First-principles data

## the gas-phase dissociation Mg(SH)2 → Mg(SH) + SH
PBE0-D3(BJ)//ωB97X-D3(BJ) results
remark: not checked against measurements
BDE at 0 K: 3.44 eV

## gas-phase dissociation SiPh(OMe) → Si(OMe) + Ph
r²SCAN-D4//ωB97X-D3(BJ) results
remark: not checked against measurements
BDE at 0 K: 3.43 eV

## gas-phase dissociation AlH2(tBu) → AlH(tBu) + H
B2GP-PLYP-D3(BJ)//ωB97X-D3(BJ) results
remark: not checked against measurements
BDE at 0 K: 3.48 eV

## removal of one fluorine atom from an isolated SiF2 molecule to leave SiF
PBE0-D3(BJ)//ωB97X-D3(BJ) results
remark: not checked against measurements
BDE at 0 K: 6.39 eV

## the gas-phase dissociation SiBr(OMe)3 → Si(OMe)3 + Br
r²SCAN-D4//ωB97X-D3(BJ) results
remark: not checked against measurements
BDE at 0 K: 4.32 eV

## removal of one chlorine atom from an isolated Al(CF3)Cl2 molecule to leave Al(CF3)Cl
B2GP-PLYP-D3(BJ)//ωB97X-D3(BJ) results
remark: not checked against measurements
BDE at 0 K: 4.93 eV

## gas-phase dissociation GaMe2(OiPr) → GaMe(OiPr) + CH3
r²SCAN-D4//ωB97X-D3(BJ) results
remark: not checked against measurements
BDE at 0 K: 2.92 eV

## removal of one fluorine atom from an isolated SeO2F molecule to leave SeO2
PBE0-D3(BJ)//ωB97X-D3(BJ) results
remark: not checked against measurements
BDE at 0 K: 1.93 eV

## dissociation of gaseous TiF(OH) into TiF and OH
r²SCAN-D4//ωB97X-D3(BJ) results
remark: not checked against measurements
BDE at 0 K: 5.17 eV

## the gas-phase dissociation SiCl3(OAc) → SiCl2(OAc) + Cl
r²SCAN-D4//ωB97X-D3(BJ) results
remark: not checked against measurements
BDE at 0 K: 4.62 eV

## gas-phase dissociation TiCl3(NEtMe) → TiCl3 + NEtMe
r²SCAN-D4//ωB97X-D3(BJ) results
remark: not checked against measurements
BDE at 0 K: 3.18 eV

## the gas-phase dissociation As(SiH3) → As + SiH3
CCSD(T)//ωB97X-D3(BJ) results
remark: not checked against measurements
BDE at 0 K: 2.30 eV

## removal of one hydrogen atom from an isolated PHF2 molecule to leave PF2
ωB97M-V//ωB97X-D3(BJ) results
remark: not checked against measurements
BDE at 0 K: 3.15 eV

## gas-phase dissociation Mo(CO)2(CNMe) → Mo(CO)(CNMe) + CO, CNMe: methyl isocyanide
ωB97M-V//ωB97X-D3(BJ) results
remark: not checked against measurements; a ground state's spin is unsure
BDE at 0 K: 2.34 eV

## the gas-phase dissociation MoBr → Mo + Br
r²SCAN-D4//ωB97X-D3(BJ) results
remark: not checked against measurements; includes a large, rough spin-orbit shift
BDE at 0 K: 3.21 eV

## gas-phase dissociation SnMeCl3 → SnCl3 + CH3
ωB97M-V//ωB97X-D3(BJ) results
remark: not checked against measurements
BDE at 0 K: 2.92 eV

## the gas-phase dissociation BCl2(NSi2H6) → BCl2 + NSi2H6
ωB97M-V//ωB97X-D3(BJ) results
remark: not checked against measurements
BDE at 0 K: 5.91 eV

## gas-phase dissociation HfCp(NH2)2 → Hf(NH2)2 + Cp
ωB97M-V//ωB97X-D3(BJ) results
remark: not checked against measurements; the spin-orbit correction may lower a closed shell slightly too much
BDE at 0 K: 4.24 eV

## removal of one chlorine atom from an isolated BCl(OH) molecule to leave B(OH)
B2GP-PLYP-D3(BJ)//ωB97X-D3(BJ) results
remark: not checked against measurements
BDE at 0 K: 3.16 eV

## removal of one chlorine atom from an isolated SnF2Cl molecule to leave SnF2
CCSD(T)//ωB97X-D3(BJ) results
remark: not checked against measurements
BDE at 0 K: 1.49 eV

## gas-phase dissociation GaMe2(OH2) → GaMe2 + H2O
PBE0-D3(BJ)//ωB97X-D3(BJ) results
remark: not checked against measurements
BDE at 0 K: 0.28 eV

## the gas-phase dissociation SbH2Et → SbHEt + H
ωB97M-V//ωB97X-D3(BJ) results
remark: not checked against measurements
BDE at 0 K: 2.80 eV

## the gas-phase dissociation YBr2(NH2) → YBr(NH2) + Br
r²SCAN-D4//ωB97X-D3(BJ) results
remark: not checked against measurements
BDE at 0 K: 4.81 eV

## dissociation of gaseous Al(CF3)3 into Al(CF3)2 and CF3
r²SCAN-D4//ωB97X-D3(BJ) results
remark: not checked against measurements
BDE at 0 K: 2.90 eV

## gas-phase dissociation MoCpMe(CO)3 → MoCp(CO)3 + CH3
r²SCAN-D4//ωB97X-D3(BJ) results
remark: not checked against measurements
BDE at 0 K: 1.73 eV

## gas-phase dissociation SnCl2(NMe3) → SnCl(NMe3) + Cl
B2GP-PLYP-D3(BJ)//ωB97X-D3(BJ) results
remark: not checked against measurements
BDE at 0 K: 4.15 eV

## removal of one bromine atom from an isolated GeOBr molecule to leave GeO
ωB97M-V//ωB97X-D3(BJ) results
remark: not checked against measurements
BDE at 0 K: 0.78 eV

## gas-phase dissociation GaMe2(iBu) → GaMe2 + iBu
ωB97M-V//ωB97X-D3(BJ) results
remark: not checked against measurements
BDE at 0 K: 3.10 eV

## removal of one chlorine atom from an isolated AsF2Cl molecule to leave AsF2
PBE0-D3(BJ)//ωB97X-D3(BJ) results
remark: not checked against measurements
BDE at 0 K: 3.47 eV

## removal of one oxygen atom from an isolated RhOF molecule to leave RhF
CCSD(T)//ωB97X-D3(BJ) results
remark: not checked against measurements; some of this molecule's thresholds have a large triples correction
BDE at 0 K: 4.29 eV

## gas-phase dissociation InBr3(OMe2) → InBr2(OMe2) + Br
r²SCAN-D4//ωB97X-D3(BJ) results
remark: not checked against measurements
BDE at 0 K: 3.37 eV

## removal of one hydrogen atom from an isolated GaHF molecule to leave GaF
CCSD(T)//ωB97X-D3(BJ) results
remark: not checked against measurements
BDE at 0 K: 0.81 eV